DFT results

Within r2SCAN, Ag₂FeSnS₄ (space group I4̄2m, tetragonal) is found to have an occupation n_4d per Ag atom of 9.8, a mean energy of the filled silver 4d states measured from the valence band edge of -3.64 eV, an occupation n_3d per Fe atom of 6.4, a mean energy of the filled iron 3d states measured from the valence band edge of -3.13 eV, an occupation n_5s per Sn atom of 1.2 and a mean energy of the filled tin 5s states measured from the valence band edge of -9.02 eV. La₃Mg₂In (space group P4/mmm, tetragonal) was studied in r2SCAN, where its occupation n_5p per In atom equals 2.0 and its occupied In 5p band center relative to the Fermi level equals -1.43 eV. Within r2SCAN, Bi₂SiO₅ (bismuth metasilicate) (space group Cmc2₁, orthorhombic) is found to have an occupation n_6s per Bi atom of 1.8, a mean energy of the filled bismuth 6s states measured from the valence band edge of -7.92 eV, an occupation n_6p per Bi atom of 1.3, a mean energy of the filled bismuth 6p states measured from the valence band edge of -3.50 eV, an occupation n_3p per Si atom of 0.9 and a mean energy of the filled silicon 3p states measured from the valence band edge of -4.91 eV. V₂NiPd₃ (space group Pmm2, orthorhombic) was studied in r2SCAN, where its occupation n_3d per V atom equals 3.8, its occupied V 3d band center relative to the Fermi level equals -1.86 eV, its occupation n_3d per Ni atom equals 8.8, its occupied Ni 3d band center relative to the Fermi level equals -1.76 eV, its occupation n_4d per Pd atom equals 9.2 and its occupied Pd 4d band center relative to the Fermi level equals -3.59 eV. Within r2SCAN+U, bixbyite cerous oxide is found to have an occupation n_5d per Ce atom of 1.2, a mean energy of the filled cerium 5d states measured from the valence band edge of -4.70 eV, an occupation n_4f per Ce atom of 1.2, a mean energy of the filled cerium 4f states measured from the valence band edge of -0.48 eV, an occupation n_2p per O atom of 4.8 and a mean energy of the filled oxygen 2p states measured from the valence band edge of -4.22 eV. Sc₄AlGe₇ (space group I4̄m2, tetragonal) was studied in r2SCAN, where its occupation n_3d per Sc atom equals 2.0, its occupied Sc 3d band center relative to the Fermi level equals -1.90 eV, its occupation n_3p per Al atom equals 2.0, its occupied Al 3p band center relative to the Fermi level equals -3.85 eV, its occupation n_4s per Ge atom equals 1.4 and its occupied Ge 4s band center relative to the Fermi level equals -8.30 eV. Ti₃PdZn₂ (space group Pmmm, orthorhombic) was studied in r2SCAN, where its occupation n_3d per Ti atom equals 3.1, its occupied Ti 3d band center relative to the Fermi level equals -1.52 eV, its occupation n_4d per Pd atom equals 9.2, its occupied Pd 4d band center relative to the Fermi level equals -3.80 eV, its occupation n_3d per Zn atom equals 9.9 and its occupied Zn 3d band center relative to the Fermi level equals -7.24 eV. Within r2SCAN, FeNi₂ZnC (space group P4/mmm, tetragonal) is found to have an occupation n_2p per C atom of 3.6 and an occupied C 2p band center relative to the Fermi level of -5.66 eV. Within r2SCAN, Y₄AgS₂ (space group Cmcm, orthorhombic) is found to have an occupation n_4d per Y atom of 2.1, an occupied Y 4d band center relative to the Fermi level of -2.31 eV, an occupation n_4d per Ag atom of 9.7, an occupied Ag 4d band center relative to the Fermi level of -5.13 eV, an occupation n_3p per S atom of 4.6 and an occupied S 3p band center relative to the Fermi level of -5.18 eV. Within r2SCAN+U, BaPuF₆ (space group R3̄m, rhombohedral) is found to have an occupation n_2p per F atom of 5.6 and a mean energy of the filled fluorine 2p states measured from the valence band edge of -2.95 eV. Pb₂EuI₆ (space group R3̄m, rhombohedral) was studied in r2SCAN+rVV10, where its occupation n_6s per Pb atom equals 2.0, its mean energy of the filled lead 6s states measured from the valence band edge equals -9.05 eV, its occupation n_6p per Pb atom equals 1.6, its occupation n_5d per Eu atom equals 1.3, its occupation n_4f per Eu atom equals 7.0 and its mean energy of the filled europium 4f states measured from the valence band edge equals -0.13 eV. KNaTlI₃ (space group P2₁/m, monoclinic) was studied in r2SCAN+rVV10, where its occupation n_3p per K atom equals 6.0, its mean energy of the filled potassium 3p states measured from the valence band edge equals -13.18 eV, its occupation n_6s per Tl atom equals 1.9, its mean energy of the filled thallium 6s states measured from the valence band edge equals -4.07 eV, its occupation n_6p per Tl atom equals 1.0 and its occupation n_5p per I atom equals 5.5.